orthorhombic LiK₃Ge₄ (Pnma, #62) was studied in hybrid DFT (HSE06), where its theoretical VBM–CBM gap equals 1.70 eV.